First-principles data

r2SCAN+rVV10 predicts that Ni/Cu(100) (single adatom) has an exchange-reaction energy with a surface atom of -0.374 eV.